| Formula | Symmetry | Case | Theory | Remark | Substitution energy [eV] |
|---|---|---|---|---|---|
| Rh2Pt2Ca3Ge4 | C2/m, monoclinic | silicon at the germanium position (Si(Ge)) (3-fold site), 1 out of 12 | DFT (r2SCAN) | - | -0.18 |
| Al3PdZr2 | P63/mmc, hexagonal | gold at the palladium position (Au(Pd)), 1 out of 6 | DFT-PBEsol | - | 0.33 |
| TaPd12Sn3 | P4/mmm | Ga substituting for Sn (site 2 of 2), 1 in 6 | DFT (r2SCAN) | - | -0.16 |
| Ag4SiO4 | P42/n, tetragonal | chromium at the silicon position (Cr(Si)), 1 out of 4 | hybrid DFT (HSE06) | - | 3.31 |
| SnSc6Se5 | C2/m, monoclinic | tantalum at the scandium position (Ta(Sc)) (site 1 of 2), 1 out of 24 | hybrid DFT (HSE06) | doubtful: it includes the strain energy of another functional's geometry | 3.50 |
| post-perovskite MgGeO3 | Cmcm, orthorhombic | niobium at the magnesium position (Nb(Mg)), 1 out of 6 | DFT (r2SCAN) | doubtful | 4.73 |
| AgFeZr2F11 | C2/m | Sc substituting for Zr, 1 in 4 | r²SCAN+rVV10 | - | -0.35 |
| PdV3N | R-3m, rhombohedral | sulfur at the nitrogen position (S(N)), 1 out of 7 | WC | doubtful: it includes the strain energy of another functional's geometry | 3.82 |
| ZnCdO2 | Cmmm, orthorhombic | indium at the cadmium position (In(Cd)), 1 out of 8 | GAM | doubtful: it includes the strain energy of another functional's geometry | -0.73 |
| SnHgCu2S4 | I-42m, tetragonal | gallium at the tin position (Ga(Sn)), 1 out of 4 | SG4 | - | -0.56 |
| AlRhY4 | F-43m, cubic | silver at the rhodium position (Ag(Rh)), 1 out of 4 | SCAN+rVV10 | doubtful: it includes the strain energy of another functional's geometry | 1.67 |
| Sr2Ir4SnSb3 | C222 | Ge substituting for Sb (5-fold site), 1 in 9 | r²SCAN+D3(BJ) | doubtful: it includes the strain energy of another functional's geometry | -0.05 |
| RhIr | R-3m, rhombohedral | cobalt at the iridium position (Co(Ir)), 1 out of 16 | r²SCAN+rVV10 | doubtful: it includes the strain energy of another functional's geometry | 0.15 |
| β-MoSi2 | P6222 | O substituting for Si, 1 in 18 | DFT-PBEsol | - | 1.32 |
| SnIr | P-3m1, trigonal | zinc at the tin position (Zn(Sn)), 1 out of 18 | r²SCAN+rVV10 | doubtful | 1.36 |
| MnAgIn2Se4 | I-42m | P substituting for Se, 1 in 16 | r²SCAN+rVV10 | doubtful: it includes the strain energy of another functional's geometry | 0.13 |